Computed values

compound; symmetry; functional; bulk modulus B [GPa]
Ca₃YPt₄; I4/mmm; r²SCAN; 85
ZrPtSi; Pnma; PBEsol; 201